amorphous InGaZnO4 of low density (4.75 g/cm³), O atom (neighbours Ga at 1.86 Å (which has 4 O), Ga at 1.86 Å (3 O), In at 2.11 Å (5 O); 2.97 Å from the defect) at interstitial H (charge -1; as H on metal; nearest metals Ga at 1.5 Å and In at 3.3 Å) by HSE06 on r2SCAN geometries (remark: such values missed their lab check; a learned potential made the glass; usually not the lowest form at this charge) => ¹⁷O NMR quadrupolar coupling parameter C_Q 5.15 MHz, EFG asymmetry parameter η 0.20